{"formula": "gas-phase proton-transfer reaction Co(CH2CHCH2)(CO)3 + CH3OH → Co(CH3O)(CO)3 + CH3CHCH2", "xc": "ωB97X-D3(BJ)", "change in entropy from reactants to products at 298 K and 1 bar [J/(mol K)]": 73.4, "reaction zero-point energy change ΔE_ZPE [kJ/mol]": -12.4}
{"formula": "single gas-phase pair of neutral V and Hf atoms", "case": "lowest-energy electronic solution found, vs. two non-interacting atoms", "xc": "scalar-relativistic r2SCAN", "remark": "not checked against measurements; r2SCAN's free V atom has a configuration that isn't the lowest in CCSD(T); lacks spin-orbit coupling, which matters here", "interaction energy at a separation of 1 Å [eV]": 122.9, "interaction energy at a separation of 1.1 Å [eV]": 74.14, "interaction energy at a separation of 1.2 Å [eV]": 44.26, "interaction energy at a separation of 1.3 Å [eV]": 25.70, "interaction energy at a separation of 1.4 Å [eV]": 14.29, "interaction energy at a separation of 1.5 Å [eV]": 7.286}
{"formula": "the reaction HCOOH* + Cl* → HCOO* + HCl* on W(110)", "xc": "optB88-vdW//rev-vdW-DF2", "remark": "not checked against measurements", "reaction energy with each species adsorbed separately [eV]": 1.25}
{"formula": "product complex of the gas-phase protolysis Al(CH3CH(CH3)O)(CH3)2 + HCl → Al(CH3)2Cl + CH3CH(CH3)OH", "case": "singlet state", "xc": "ωB97X-D3(BJ)", "S − S(separated reactants) at 298 K and 1 bar [J/(mol K)]": -154.5, "sum of Hirshfeld charges on the atoms of the first reactant [e]": 0.08}
{"formula": "elemental silicon (Si)", "case": "zinc at a substitutional site paired with zinc at a substitutional site (Zn_Si–Zn_Si), charge +1, spin 1/2, about C2h symmetry, nucleus: Si with 4 Si at 2.35 to 2.36 Å, 3.82 Å from the atom with the most spin, mean of 2 alike", "xc": "DD-PBE0 on HSE06 geometries", "remark": "probably depends on the cell's size; sensitive to the k-mesh; the isotropic part lacks core polarization", "²⁹Si isotropic hyperfine coupling constant [MHz]": -3.21, "anisotropic ²⁹Si hyperfine constant b (A∥ = a + 2b) [MHz]": -2.22}
{"formula": "hydrogen transfer from adsorbed CH3CH2CH2CH to the Si-terminated HfSi(210) surface (b < c < a setting) to form adsorbed CH3CH2CH2C", "xc": "RPBE//rev-vdW-DF2", "remark": "not checked against measurements", "reaction energy with each species adsorbed separately [eV]": 0.47}
{"formula": "amorphous Ga-Zn mixed oxide with a molar Ga-to-Zn ratio of 2:1", "case": "Ga atom (with a share of the trapped electrons; neighbours O at 1.88, 1.89 and 1.90 Å; nearest metal Ga at 2.42 Å; 3.06 Å from the defect) at an O vacancy holding one H (charge -1; as H on metal; the missing O was bonded to 3 Ga; nearest metals Ga at 1.8 Å, Ga at 2.4 Å, Ga at 2.5 Å, Ga at 2.6 Å and Zn at 3.0 Å)", "xc": "DFT (r2SCAN)", "remark": "not checked against measurements; a learned potential made the glass; metals trap two of the electrons, and in HSE06 such forms are almost never as stable as charge +1; without the cell's charged background, about 0.2 eV higher per unit of positive charge; with the core hole its sign may differ", "initial-state Ga 1s core-level binding energy shift relative to the Ga average in the defect-free film [eV]": -0.09, "initial-state gallium 1s core-electron binding energy minus that of the same atom without the defect [eV]": -0.07}
{"formula": "a regular In-O bond near the interface of amorphous Al2O3 on amorphous In3GaZn2O8", "case": "1.7 Å into the amorphous In3GaZn2O8 from interface 1, total charge 0, reaction: among the atoms of In-O + HF, a step that breaks In-O, Zn-O, O-Al and O-H and forms Ga-F, In-O, In-O and O-H", "xc": "r2SCAN+rVV10", "remark": "one path at one site in one model; a more direct path may be much lower; not checked against measurements", "activation barrier in the forward direction [eV]": 0.74, "reverse barrier [eV]": 1.64}